Relaxed structures from a DFT study of the reaction SnCl4(g) + H* → SnCl3* + HCl(g) (exchange with a surface group; the two bonds swap partners) at a surface Ge atom on H-covered Ge(001)-2×1

They can include metastable forms and reference structures, such as a clean host or a free molecule. Learned potentials proposed many of the starting structures, and made any amorphous part.

A slab (Cl4Ge112H48Sn), relaxed in r2SCAN+rVV10 with the first 64 atoms held:
165
Lattice="16.001 0 0 0 16.001 0 0 0 27.5" pbc="T T F"
H 2 0.829 6
H 6 0.829 6
H 10.001 0.829 6
H 14.001 0.829 6
H 2 3.171 6
H 6 3.171 6
H 10.001 3.171 6
H 14.001 3.171 6
H 2 4.829 6
H 6 4.829 6
H 10.001 4.829 6
H 14.001 4.829 6
H 2 7.171 6
H 6 7.171 6
H 10.001 7.171 6
H 14.001 7.171 6
H 2 8.83 6
H 6 8.83 6
H 10.001 8.83 6
H 14.001 8.83 6
H 2 11.172 6
H 6 11.172 6
H 10.001 11.172 6
H 14.001 11.172 6
H 2 12.83 6
H 6 12.83 6
H 10.001 12.83 6
H 14.001 12.83 6
H 2 15.172 6
H 6 15.172 6
H 10.001 15.172 6
H 14.001 15.172 6
Ge 2 2 7
Ge 6 2 7
Ge 10.001 2 7
Ge 14.001 2 7
Ge 2 6 7
Ge 6 6 7
Ge 10.001 6 7
Ge 14.001 6 7
Ge 2 10.001 7
Ge 6 10.001 7
Ge 10.001 10.001 7
Ge 14.001 10.001 7
Ge 2 14.001 7
Ge 6 14.001 7
Ge 10.001 14.001 7
Ge 14.001 14.001 7
Ge 0 2 8.414
Ge 4 2 8.414
Ge 8.001 2 8.414
Ge 12.001 2 8.414
Ge 0 6 8.414
Ge 4 6 8.414
Ge 8.001 6 8.414
Ge 12.001 6 8.414
Ge 0 10.001 8.414
Ge 4 10.001 8.414
Ge 8.001 10.001 8.414
Ge 12.001 10.001 8.414
Ge 0 14.001 8.414
Ge 4 14.001 8.414
Ge 8.001 14.001 8.414
Ge 12.001 14.001 8.414
Ge 4.033 0 9.823
Ge 7.968 0 9.823
Ge 12.032 0 9.82
Ge 15.97 0 9.82
Ge 4.033 4.001 9.824
Ge 7.967 4.001 9.824
Ge 12.03 3.999 9.82
Ge 15.971 4 9.82
Ge 4.033 8 9.826
Ge 7.967 8.001 9.826
Ge 12.029 8 9.822
Ge 15.972 8.001 9.822
Ge 4.033 12 9.824
Ge 7.967 12 9.824
Ge 12.03 12.001 9.82
Ge 15.972 12.001 9.82
Ge 2 0 11.147
Ge 10.001 0 11.146
Ge 2.001 4 11.148
Ge 9.999 4 11.148
Ge 2.001 12 11.148
Ge 10 12.001 11.148
Ge 2.002 8 11.153
Ge 9.999 8.001 11.152
Ge 6 0 11.323
Ge 14.001 0 11.314
Ge 6 4.005 11.328
Ge 14.001 3.996 11.311
Ge 6 8.001 11.331
Ge 14.001 8.001 11.314
Ge 6 11.996 11.328
Ge 14.001 12.005 11.311
Ge 1.999 1.999 12.509
Ge 10.002 1.999 12.509
Ge 2.002 5.998 12.515
Ge 9.998 5.999 12.514
Ge 2.002 10.002 12.515
Ge 9.998 10.003 12.515
Ge 1.999 14.001 12.51
Ge 10.001 14.002 12.509
Ge 6 2.001 12.786
Ge 14.001 1.998 12.775
Ge 6 6.003 12.802
Ge 14 5.995 12.766
Ge 6 9.998 12.801
Ge 14.001 10.007 12.766
Ge 6 14 12.786
Ge 14.001 14.003 12.775
Ge 0.114 1.998 14.066
Ge 3.878 1.999 14.071
Ge 8.122 2 14.072
Ge 11.886 1.997 14.066
Ge 0.108 5.994 14.059
Ge 3.875 5.996 14.09
Ge 8.125 5.996 14.089
Ge 11.892 5.994 14.059
Ge 0.108 10.008 14.059
Ge 3.876 10.004 14.09
Ge 8.124 10.005 14.089
Ge 11.893 10.007 14.059
Ge 0.114 14.004 14.066
Ge 3.878 14.001 14.072
Ge 8.122 14.002 14.072
Ge 11.886 14.003 14.066
Ge 0.748 0 15.33
Ge 3.243 0 15.332
Ge 8.757 0 15.332
Ge 11.253 0 15.33
Ge 0.738 3.998 15.327
Ge 3.231 3.991 15.339
Ge 8.769 3.992 15.339
Ge 11.263 3.998 15.327
Ge 0.713 8.001 15.315
Ge 3.2 8.001 15.325
Ge 8.8 8.001 15.323
Ge 11.287 8.001 15.315
Ge 0.738 12.003 15.327
Ge 3.231 12.009 15.339
Ge 8.769 12.01 15.339
Ge 11.262 12.003 15.328
H 0.209 -0.001 16.77
H 3.777 0.001 16.775
H 8.223 0 16.775
H 11.791 0 16.771
H 0.197 3.999 16.767
H 3.75 3.972 16.786
H 8.25 3.971 16.786
H 11.803 4 16.767
H 0.183 8 16.759
H 3.661 8.002 16.795
H 8.338 8 16.792
H 11.815 8.001 16.76
H 0.197 12.001 16.767
H 3.751 12.03 16.786
H 8.249 12.029 16.785
H 11.803 12.002 16.768
Cl 6.001 6.064 17.338
Cl 6.003 9.935 17.346
Sn 6.021 7.996 18.592
Cl 7.901 7.992 19.915
Cl 4.168 7.995 19.953

A slab (Cl4Ge112H48Sn), relaxed in r2SCAN+rVV10 with the first 64 atoms held:
165
Lattice="16.001 0 0 0 16.001 0 0 0 27.5" pbc="T T F"
H 2 0.829 6
H 6 0.829 6
H 10.001 0.829 6
H 14.001 0.829 6
H 2 3.171 6
H 6 3.171 6
H 10.001 3.171 6
H 14.001 3.171 6
H 2 4.829 6
H 6 4.829 6
H 10.001 4.829 6
H 14.001 4.829 6
H 2 7.171 6
H 6 7.171 6
H 10.001 7.171 6
H 14.001 7.171 6
H 2 8.83 6
H 6 8.83 6
H 10.001 8.83 6
H 14.001 8.83 6
H 2 11.172 6
H 6 11.172 6
H 10.001 11.172 6
H 14.001 11.172 6
H 2 12.83 6
H 6 12.83 6
H 10.001 12.83 6
H 14.001 12.83 6
H 2 15.172 6
H 6 15.172 6
H 10.001 15.172 6
H 14.001 15.172 6
Ge 2 2 7
Ge 6 2 7
Ge 10.001 2 7
Ge 14.001 2 7
Ge 2 6 7
Ge 6 6 7
Ge 10.001 6 7
Ge 14.001 6 7
Ge 2 10.001 7
Ge 6 10.001 7
Ge 10.001 10.001 7
Ge 14.001 10.001 7
Ge 2 14.001 7
Ge 6 14.001 7
Ge 10.001 14.001 7
Ge 14.001 14.001 7
Ge 0 2 8.414
Ge 4 2 8.414
Ge 8.001 2 8.414
Ge 12.001 2 8.414
Ge 0 6 8.414
Ge 4 6 8.414
Ge 8.001 6 8.414
Ge 12.001 6 8.414
Ge 0 10.001 8.414
Ge 4 10.001 8.414
Ge 8.001 10.001 8.414
Ge 12.001 10.001 8.414
Ge 0 14.001 8.414
Ge 4 14.001 8.414
Ge 8.001 14.001 8.414
Ge 12.001 14.001 8.414
Ge 4.031 0 9.822
Ge 7.969 0 9.822
Ge 12.034 0.001 9.82
Ge 15.97 0 9.822
Ge 4.03 4 9.821
Ge 7.968 4 9.822
Ge 12.033 3.999 9.82
Ge 15.97 4 9.821
Ge 4.031 8.001 9.824
Ge 7.968 8.002 9.824
Ge 12.03 8.002 9.824
Ge 15.97 8.002 9.823
Ge 4.032 12 9.824
Ge 7.969 12 9.824
Ge 12.031 12 9.822
Ge 15.971 12 9.824
Ge 2 -0.001 11.148
Ge 10.003 0.003 11.145
Ge 1.999 3.999 11.148
Ge 10.001 3.998 11.144
Ge 2.001 8.002 11.152
Ge 9.999 8.005 11.153
Ge 2.001 11.998 11.152
Ge 10.001 11.999 11.151
Ge 5.999 0 11.319
Ge 14.001 0.001 11.318
Ge 5.998 3.999 11.318
Ge 14.001 3.998 11.317
Ge 6 8.004 11.324
Ge 14 8.001 11.32
Ge 5.999 11.998 11.324
Ge 14 12.001 11.319
Ge 1.999 1.999 12.511
Ge 10 2.001 12.511
Ge 1.998 5.998 12.51
Ge 10.004 5.997 12.503
Ge 2.004 9.999 12.521
Ge 9.995 10.004 12.524
Ge 2 14 12.511
Ge 10.006 14.004 12.505
Ge 5.999 2 12.782
Ge 14 2 12.781
Ge 5.994 5.999 12.779
Ge 14.001 5.997 12.776
Ge 5.997 10.001 12.796
Ge 13.998 10.002 12.782
Ge 5.998 14.001 12.78
Ge 14.001 14.002 12.779
Ge 0.117 1.999 14.07
Ge 3.881 1.999 14.071
Ge 8.118 2.001 14.071
Ge 11.882 2 14.071
Ge 0.114 5.997 14.066
Ge 3.878 5.998 14.071
Ge 8.117 5.99 14.055
Ge 11.885 5.996 14.064
Ge 0.114 10 14.071
Ge 3.881 9.997 14.093
Ge 8.114 10.013 14.094
Ge 11.884 10.004 14.078
Ge 0.116 14.002 14.069
Ge 3.881 14 14.072
Ge 8.122 14.008 14.056
Ge 11.885 14.003 14.068
Ge 0.751 -0.001 15.332
Ge 3.246 -0.001 15.333
Ge 8.753 0 15.328
Ge 11.248 0 15.331
Ge 0.749 3.999 15.33
Ge 3.244 3.998 15.332
Ge 8.754 4.001 15.332
Ge 11.249 4.001 15.332
Ge 0.741 7.996 15.328
Ge 3.233 7.989 15.34
Ge 8.769 7.986 15.304
Ge 11.262 7.994 15.33
Ge 0.744 12.002 15.331
Ge 3.238 12.007 15.34
Ge 8.76 12.025 15.334
Ge 11.253 12.008 15.337
H 8.232 7.918 16.748
H 0.214 -0.001 16.773
H 3.782 0 16.775
H 11.782 0 16.773
H 0.213 4 16.772
H 3.778 3.999 16.774
H 8.214 4.009 16.772
H 11.785 4.006 16.774
H 0.203 7.992 16.77
H 3.746 7.962 16.788
H 11.785 7.982 16.775
H 0.205 12.004 16.773
H 3.758 12.028 16.787
H 11.789 12.016 16.779
H 8.226 12.087 16.772
H 8.214 15.993 16.769
Cl 6.011 9.996 17.409
Cl 9.689 9.95 18.56
Sn 7.515 9.344 19.032
Cl 7.347 7.085 19.428
Cl 6.918 10.444 20.964

A slab (Cl4Ge112H48Sn), relaxed in r2SCAN+rVV10 with the first 64 atoms held:
165
Lattice="16.001 0 0 0 16.001 0 0 0 27.5" pbc="T T F"
H 2 0.829 6
H 6 0.829 6
H 10.001 0.829 6
H 14.001 0.829 6
H 2 3.171 6
H 6 3.171 6
H 10.001 3.171 6
H 14.001 3.171 6
H 2 4.829 6
H 6 4.829 6
H 10.001 4.829 6
H 14.001 4.829 6
H 2 7.171 6
H 6 7.171 6
H 10.001 7.171 6
H 14.001 7.171 6
H 2 8.83 6
H 6 8.83 6
H 10.001 8.83 6
H 14.001 8.83 6
H 2 11.172 6
H 6 11.172 6
H 10.001 11.172 6
H 14.001 11.172 6
H 2 12.83 6
H 6 12.83 6
H 10.001 12.83 6
H 14.001 12.83 6
H 2 15.172 6
H 6 15.172 6
H 10.001 15.172 6
H 14.001 15.172 6
Ge 2 2 7
Ge 6 2 7
Ge 10.001 2 7
Ge 14.001 2 7
Ge 2 6 7
Ge 6 6 7
Ge 10.001 6 7
Ge 14.001 6 7
Ge 2 10.001 7
Ge 6 10.001 7
Ge 10.001 10.001 7
Ge 14.001 10.001 7
Ge 2 14.001 7
Ge 6 14.001 7
Ge 10.001 14.001 7
Ge 14.001 14.001 7
Ge 0 2 8.414
Ge 4 2 8.414
Ge 8.001 2 8.414
Ge 12.001 2 8.414
Ge 0 6 8.414
Ge 4 6 8.414
Ge 8.001 6 8.414
Ge 12.001 6 8.414
Ge 0 10.001 8.414
Ge 4 10.001 8.414
Ge 8.001 10.001 8.414
Ge 12.001 10.001 8.414
Ge 0 14.001 8.414
Ge 4 14.001 8.414
Ge 8.001 14.001 8.414
Ge 12.001 14.001 8.414
Ge 4.031 0 9.822
Ge 7.969 0 9.823
Ge 12.033 0 9.822
Ge 15.969 0 9.823
Ge 4.03 4 9.822
Ge 7.968 4 9.821
Ge 12.033 4 9.821
Ge 15.97 4 9.822
Ge 4.031 8 9.822
Ge 7.969 8.001 9.823
Ge 12.032 8.001 9.823
Ge 15.969 8.001 9.823
Ge 4.03 12.001 9.822
Ge 7.969 12.001 9.822
Ge 12.034 12.001 9.821
Ge 15.969 12.001 9.823
Ge 2 0 11.15
Ge 10.002 0.001 11.149
Ge 1.999 4 11.15
Ge 10.001 3.997 11.145
Ge 10.003 12.003 11.147
Ge 2 8.001 11.151
Ge 10 8.002 11.151
Ge 2 12 11.15
Ge 5.999 0 11.319
Ge 14 -0.001 11.322
Ge 5.998 3.999 11.318
Ge 14.001 3.999 11.32
Ge 6 8.001 11.319
Ge 14 8.001 11.323
Ge 5.999 12.002 11.318
Ge 14.001 12 11.322
Ge 2 2 12.513
Ge 10.001 2 12.513
Ge 1.999 6 12.514
Ge 10.001 5.996 12.508
Ge 2.001 10 12.515
Ge 10.005 10.005 12.513
Ge 2 14 12.513
Ge 10.001 14.002 12.511
Ge 5.999 2 12.782
Ge 13.999 2 12.785
Ge 5.996 5.999 12.779
Ge 14.001 5.999 12.782
Ge 5.997 10.002 12.78
Ge 14 10.002 12.788
Ge 5.999 14.002 12.781
Ge 13.999 14 12.785
Ge 0.118 2 14.073
Ge 3.882 2 14.072
Ge 8.118 2.001 14.07
Ge 11.881 2.001 14.076
Ge 0.117 6 14.074
Ge 3.881 6 14.074
Ge 8.115 5.99 14.063
Ge 11.881 5.995 14.068
Ge 0.119 10.001 14.075
Ge 3.883 10 14.076
Ge 8.116 10.014 14.064
Ge 11.882 10.003 14.082
Ge 0.118 14 14.074
Ge 3.882 14 14.073
Ge 8.117 14.003 14.066
Ge 11.88 13.999 14.075
Ge 0.753 0 15.334
Ge 3.248 0 15.333
Ge 8.75 0 15.33
Ge 11.245 -0.001 15.334
Ge 0.752 4 15.334
Ge 3.248 3.999 15.334
Ge 8.75 3.998 15.337
Ge 11.245 4.001 15.338
Ge 0.753 8 15.334
Ge 3.249 8 15.337
Ge 8.763 8.001 15.29
Ge 11.256 7.992 15.333
Ge 0.754 12.001 15.336
Ge 3.249 12.001 15.336
Ge 8.743 12.008 15.337
Ge 11.24 12.003 15.343
H 8.188 8.002 16.718
H 0.216 -0.001 16.775
H 3.785 0 16.775
H 11.779 -0.001 16.777
H 0.216 3.999 16.776
H 3.785 4.001 16.776
H 8.204 3.993 16.775
H 11.78 4.007 16.78
H 0.215 7.999 16.776
H 3.783 7.999 16.779
H 11.783 7.971 16.776
H 0.216 12.001 16.777
H 3.787 12 16.777
H 8.184 12.02 16.768
H 11.782 12.012 16.783
H 8.211 15.999 16.771
Cl 9.933 9.982 18.51
Cl 6.316 8.847 18.752
Cl 9.156 6.281 18.937
Sn 8.483 8.433 19.41
Cl 8.552 8.679 21.696

A slab (Cl3Ge112H47Sn), relaxed in r2SCAN+rVV10 with the first 64 atoms held:
163
Lattice="16.001 0 0 0 16.001 0 0 0 27.5" pbc="T T F"
H 2 0.829 6
H 6 0.829 6
H 10.001 0.829 6
H 14.001 0.829 6
H 2 3.171 6
H 6 3.171 6
H 10.001 3.171 6
H 14.001 3.171 6
H 2 4.829 6
H 6 4.829 6
H 10.001 4.829 6
H 14.001 4.829 6
H 2 7.171 6
H 6 7.171 6
H 10.001 7.171 6
H 14.001 7.171 6
H 2 8.83 6
H 6 8.83 6
H 10.001 8.83 6
H 14.001 8.83 6
H 2 11.172 6
H 6 11.172 6
H 10.001 11.172 6
H 14.001 11.172 6
H 2 12.83 6
H 6 12.83 6
H 10.001 12.83 6
H 14.001 12.83 6
H 2 15.172 6
H 6 15.172 6
H 10.001 15.172 6
H 14.001 15.172 6
Ge 2 2 7
Ge 6 2 7
Ge 10.001 2 7
Ge 14.001 2 7
Ge 2 6 7
Ge 6 6 7
Ge 10.001 6 7
Ge 14.001 6 7
Ge 2 10.001 7
Ge 6 10.001 7
Ge 10.001 10.001 7
Ge 14.001 10.001 7
Ge 2 14.001 7
Ge 6 14.001 7
Ge 10.001 14.001 7
Ge 14.001 14.001 7
Ge 0 2 8.414
Ge 4 2 8.414
Ge 8.001 2 8.414
Ge 12.001 2 8.414
Ge 0 6 8.414
Ge 4 6 8.414
Ge 8.001 6 8.414
Ge 12.001 6 8.414
Ge 0 10.001 8.414
Ge 4 10.001 8.414
Ge 8.001 10.001 8.414
Ge 12.001 10.001 8.414
Ge 0 14.001 8.414
Ge 4 14.001 8.414
Ge 8.001 14.001 8.414
Ge 12.001 14.001 8.414
Ge 4.032 0 9.823
Ge 7.967 0 9.824
Ge 12.033 0 9.822
Ge 15.972 0 9.822
Ge 4.028 3.999 9.822
Ge 7.966 4.001 9.824
Ge 12.035 3.999 9.819
Ge 15.972 4.001 9.823
Ge 4.028 8 9.823
Ge 7.966 8.001 9.824
Ge 12.034 8 9.821
Ge 15.973 8 9.824
Ge 4.028 12.001 9.822
Ge 7.966 12 9.824
Ge 12.036 12.002 9.819
Ge 15.972 12 9.823
Ge 10.001 0 11.148
Ge 10.003 3.992 11.142
Ge 10.001 8 11.145
Ge 10.003 12.009 11.142
Ge 2.001 0 11.151
Ge 2 4.001 11.153
Ge 2.001 8.001 11.158
Ge 2 11.999 11.154
Ge 5.999 0 11.324
Ge 14.002 0 11.319
Ge 5.994 3.997 11.321
Ge 14.001 3.997 11.319
Ge 5.996 8.001 11.323
Ge 14.002 8 11.319
Ge 5.994 12.004 11.321
Ge 14.002 12.003 11.318
Ge 2.001 2 12.514
Ge 10.001 1.998 12.514
Ge 2.005 5.999 12.52
Ge 10.01 5.995 12.502
Ge 2.006 10.001 12.521
Ge 10.01 10.006 12.501
Ge 2.001 14 12.514
Ge 10.001 14.003 12.514
Ge 5.996 2 12.788
Ge 14.004 1.998 12.782
Ge 5.975 5.999 12.783
Ge 14.007 5.998 12.778
Ge 5.975 10.002 12.783
Ge 14.007 10.002 12.778
Ge 5.996 14.001 12.789
Ge 14.004 14.002 12.782
Ge 8.108 5.956 14.039
Ge 8.108 10.045 14.039
Ge 0.119 2 14.074
Ge 3.878 2.002 14.08
Ge 8.118 1.999 14.073
Ge 11.886 1.996 14.07
Ge 0.117 5.997 14.072
Ge 3.874 6.004 14.101
Ge 11.888 5.985 14.069
Ge 0.117 10.004 14.073
Ge 3.874 9.997 14.102
Ge 11.889 10.015 14.068
Ge 0.119 14.001 14.074
Ge 3.878 13.998 14.08
Ge 8.119 14.003 14.073
Ge 11.886 14.004 14.07
Ge 8.79 8 15.203
Ge 0.751 0 15.335
Ge 3.247 0 15.337
Ge 8.754 0 15.336
Ge 11.249 -0.001 15.335
Ge 0.75 3.999 15.337
Ge 8.76 3.991 15.344
Ge 11.252 3.992 15.337
Ge 0.737 8 15.33
Ge 11.288 8.001 15.328
Ge 0.75 12.002 15.337
Ge 8.76 12.01 15.344
Ge 11.252 12.008 15.337
Ge 3.246 3.997 15.351
Ge 3.228 8 15.361
Ge 3.245 12.003 15.351
H 0.212 -0.001 16.775
H 3.781 0 16.779
H 8.217 0 16.777
H 11.788 0 16.776
H 0.202 3.998 16.774
H 3.773 3.987 16.793
H 8.224 4.007 16.781
H 11.791 4.002 16.776
H 0.185 8 16.765
H 3.722 7.999 16.809
H 11.738 8.001 16.797
H 0.202 12.002 16.774
H 3.772 12.016 16.794
H 8.224 11.992 16.781
H 11.791 12 16.777
Sn 7.525 8.005 17.493
Cl 6.065 6.161 17.641
Cl 6.058 9.845 17.624
Cl 8.688 8.018 19.518

A slab (Cl4Ge112H48Sn), relaxed in r2SCAN+rVV10 with the first 64 atoms held:
165
Lattice="16.001 0 0 0 16.001 0 0 0 27.5" pbc="T T F"
H 2 0.829 6
H 6 0.829 6
H 10.001 0.829 6
H 14.001 0.829 6
H 2 3.171 6
H 6 3.171 6
H 10.001 3.171 6
H 14.001 3.171 6
H 2 4.829 6
H 6 4.829 6
H 10.001 4.829 6
H 14.001 4.829 6
H 2 7.171 6
H 6 7.171 6
H 10.001 7.171 6
H 14.001 7.171 6
H 2 8.83 6
H 6 8.83 6
H 10.001 8.83 6
H 14.001 8.83 6
H 2 11.172 6
H 6 11.172 6
H 10.001 11.172 6
H 14.001 11.172 6
H 2 12.83 6
H 6 12.83 6
H 10.001 12.83 6
H 14.001 12.83 6
H 2 15.172 6
H 6 15.172 6
H 10.001 15.172 6
H 14.001 15.172 6
Ge 2 2 7
Ge 6 2 7
Ge 10.001 2 7
Ge 14.001 2 7
Ge 2 6 7
Ge 6 6 7
Ge 10.001 6 7
Ge 14.001 6 7
Ge 2 10.001 7
Ge 6 10.001 7
Ge 10.001 10.001 7
Ge 14.001 10.001 7
Ge 2 14.001 7
Ge 6 14.001 7
Ge 10.001 14.001 7
Ge 14.001 14.001 7
Ge 0 2 8.414
Ge 4 2 8.414
Ge 8.001 2 8.414
Ge 12.001 2 8.414
Ge 0 6 8.414
Ge 4 6 8.414
Ge 8.001 6 8.414
Ge 12.001 6 8.414
Ge 0 10.001 8.414
Ge 4 10.001 8.414
Ge 8.001 10.001 8.414
Ge 12.001 10.001 8.414
Ge 0 14.001 8.414
Ge 4 14.001 8.414
Ge 8.001 14.001 8.414
Ge 12.001 14.001 8.414
Ge 4.033 0 9.823
Ge 7.968 0 9.823
Ge 12.031 0 9.82
Ge 15.97 0 9.82
Ge 4.033 4.001 9.824
Ge 7.967 4.001 9.824
Ge 12.03 3.999 9.82
Ge 15.971 4 9.82
Ge 4.034 8 9.826
Ge 7.967 8.001 9.826
Ge 12.029 8 9.822
Ge 15.972 8.001 9.822
Ge 4.033 12 9.824
Ge 7.967 12 9.824
Ge 12.03 12.001 9.82
Ge 15.971 12.001 9.82
Ge 2 0 11.147
Ge 10.001 0 11.147
Ge 2.001 4 11.148
Ge 9.999 4 11.148
Ge 2.001 12 11.149
Ge 10 12.001 11.148
Ge 2.002 8 11.153
Ge 9.999 8.001 11.152
Ge 6 0 11.323
Ge 14.001 0 11.314
Ge 6 4.005 11.328
Ge 14.001 3.996 11.311
Ge 6 8 11.331
Ge 14.001 8 11.314
Ge 6 11.996 11.328
Ge 14.001 12.005 11.311
Ge 1.999 1.999 12.51
Ge 10.002 1.999 12.51
Ge 2.002 5.998 12.515
Ge 9.998 5.998 12.515
Ge 2.003 10.002 12.515
Ge 9.998 10.003 12.515
Ge 1.999 14.001 12.51
Ge 10.001 14.002 12.51
Ge 6 2.001 12.786
Ge 14.001 1.998 12.775
Ge 6 6.003 12.802
Ge 14 5.994 12.766
Ge 6 9.998 12.802
Ge 14.001 10.006 12.766
Ge 6 14 12.786
Ge 14.001 14.003 12.775
Ge 0.114 1.997 14.066
Ge 3.878 1.999 14.072
Ge 8.122 2 14.072
Ge 11.886 1.997 14.066
Ge 0.107 5.994 14.059
Ge 3.875 5.996 14.09
Ge 8.125 5.996 14.089
Ge 11.892 5.993 14.059
Ge 0.108 10.007 14.059
Ge 3.876 10.004 14.09
Ge 8.124 10.005 14.09
Ge 11.893 10.007 14.059
Ge 0.114 14.003 14.066
Ge 3.878 14.001 14.072
Ge 8.122 14.001 14.072
Ge 11.886 14.003 14.066
Ge 0.748 0 15.33
Ge 3.243 0 15.332
Ge 8.757 0 15.332
Ge 11.252 0 15.33
Ge 0.738 3.998 15.327
Ge 3.231 3.991 15.339
Ge 8.769 3.992 15.339
Ge 11.263 3.997 15.328
Ge 0.713 8 15.315
Ge 3.2 8 15.325
Ge 8.8 8 15.323
Ge 11.287 8 15.315
Ge 0.738 12.003 15.328
Ge 3.232 12.009 15.34
Ge 8.769 12.009 15.339
Ge 11.262 12.003 15.328
H 0.209 -0.001 16.77
H 3.778 0 16.774
H 8.223 0 16.775
H 11.791 0 16.771
H 0.197 3.999 16.767
H 3.75 3.972 16.785
H 8.25 3.971 16.786
H 11.803 3.999 16.767
H 0.183 8 16.759
H 3.661 8.001 16.795
H 8.338 7.999 16.793
H 11.816 8.001 16.76
H 0.197 12.001 16.767
H 3.751 12.029 16.786
H 8.249 12.028 16.785
H 11.803 12.002 16.768
Cl 5.999 6.076 17.339
Cl 6 9.948 17.347
Sn 6.013 8.01 18.592
Cl 4.157 8.008 19.949
Cl 7.889 8.005 19.923

A slab (Cl4Ge112H48Sn), relaxed in r2SCAN+rVV10 with the first 64 atoms held:
165
Lattice="16.001 0 0 0 16.001 0 0 0 27.5" pbc="T T F"
H 2 0.829 6
H 6 0.829 6
H 10.001 0.829 6
H 14.001 0.829 6
H 2 3.171 6
H 6 3.171 6
H 10.001 3.171 6
H 14.001 3.171 6
H 2 4.829 6
H 6 4.829 6
H 10.001 4.829 6
H 14.001 4.829 6
H 2 7.171 6
H 6 7.171 6
H 10.001 7.171 6
H 14.001 7.171 6
H 2 8.83 6
H 6 8.83 6
H 10.001 8.83 6
H 14.001 8.83 6
H 2 11.172 6
H 6 11.172 6
H 10.001 11.172 6
H 14.001 11.172 6
H 2 12.83 6
H 6 12.83 6
H 10.001 12.83 6
H 14.001 12.83 6
H 2 15.172 6
H 6 15.172 6
H 10.001 15.172 6
H 14.001 15.172 6
Ge 2 2 7
Ge 6 2 7
Ge 10.001 2 7
Ge 14.001 2 7
Ge 2 6 7
Ge 6 6 7
Ge 10.001 6 7
Ge 14.001 6 7
Ge 2 10.001 7
Ge 6 10.001 7
Ge 10.001 10.001 7
Ge 14.001 10.001 7
Ge 2 14.001 7
Ge 6 14.001 7
Ge 10.001 14.001 7
Ge 14.001 14.001 7
Ge 0 2 8.414
Ge 4 2 8.414
Ge 8.001 2 8.414
Ge 12.001 2 8.414
Ge 0 6 8.414
Ge 4 6 8.414
Ge 8.001 6 8.414
Ge 12.001 6 8.414
Ge 0 10.001 8.414
Ge 4 10.001 8.414
Ge 8.001 10.001 8.414
Ge 12.001 10.001 8.414
Ge 0 14.001 8.414
Ge 4 14.001 8.414
Ge 8.001 14.001 8.414
Ge 12.001 14.001 8.414
Ge 4.031 0 9.822
Ge 7.969 0 9.822
Ge 12.033 0.001 9.821
Ge 15.97 0 9.822
Ge 4.03 3.999 9.821
Ge 7.968 4 9.821
Ge 12.033 3.999 9.82
Ge 15.969 4 9.821
Ge 4.032 8.001 9.823
Ge 7.968 8.002 9.824
Ge 12.031 8.002 9.823
Ge 15.97 8.001 9.823
Ge 4.031 12 9.824
Ge 7.968 12 9.824
Ge 12.032 12 9.822
Ge 15.97 12 9.823
Ge 2 -0.001 11.149
Ge 10.002 0.003 11.146
Ge 1.999 3.999 11.148
Ge 10.002 3.997 11.144
Ge 2.001 8.002 11.152
Ge 9.999 8.005 11.153
Ge 2.001 11.998 11.152
Ge 10.001 12 11.15
Ge 6 0 11.319
Ge 14.001 0 11.319
Ge 5.998 3.999 11.318
Ge 14.001 3.998 11.318
Ge 6 8.004 11.324
Ge 14 8.001 11.32
Ge 5.999 11.998 11.324
Ge 14 12 11.32
Ge 2 1.999 12.512
Ge 10 2.001 12.512
Ge 1.998 5.998 12.511
Ge 10.004 5.997 12.504
Ge 2.003 10 12.521
Ge 9.996 10.005 12.523
Ge 2 14 12.513
Ge 10.005 14.004 12.507
Ge 6 2 12.783
Ge 14 2 12.782
Ge 5.994 5.999 12.778
Ge 14.001 5.998 12.778
Ge 5.997 10.001 12.795
Ge 13.999 10.001 12.784
Ge 5.999 14.001 12.781
Ge 14.001 14.002 12.78
Ge 0.117 1.999 14.072
Ge 3.881 1.999 14.072
Ge 8.118 2.003 14.073
Ge 11.882 2 14.072
Ge 0.114 5.997 14.069
Ge 3.879 5.998 14.071
Ge 8.117 5.989 14.054
Ge 11.884 5.996 14.066
Ge 0.115 10 14.073
Ge 3.881 9.997 14.091
Ge 8.114 10.013 14.091
Ge 11.883 10.004 14.078
Ge 0.116 14.001 14.071
Ge 3.882 14 14.073
Ge 8.121 14.007 14.059
Ge 11.885 14.002 14.071
Ge 0.752 -0.001 15.333
Ge 3.247 -0.001 15.333
Ge 8.753 0 15.329
Ge 11.247 0 15.332
Ge 0.751 3.999 15.332
Ge 3.246 3.999 15.333
Ge 8.753 4.003 15.333
Ge 11.248 4.001 15.333
Ge 0.743 7.997 15.33
Ge 3.236 7.991 15.34
Ge 8.765 7.988 15.3
Ge 11.259 7.994 15.331
Ge 0.746 12.001 15.333
Ge 3.241 12.005 15.34
Ge 8.759 12.022 15.336
Ge 11.251 12.007 15.339
H 8.22 7.924 16.74
H 0.214 -0.002 16.774
H 3.783 -0.001 16.775
H 11.783 0 16.774
H 0.213 4 16.774
H 3.782 4.002 16.775
H 8.212 4.013 16.774
H 11.784 4.005 16.774
H 0.203 7.994 16.77
H 3.754 7.968 16.786
H 11.782 7.982 16.776
H 0.207 12.003 16.774
H 3.765 12.021 16.786
H 11.79 12.012 16.78
H 8.219 12.076 16.772
H 8.214 15.995 16.77
Cl 6.004 9.977 17.519
Cl 9.692 9.924 18.558
Sn 7.545 9.269 19.08
Cl 7.409 6.996 19.4
Cl 7.001 10.282 21.073
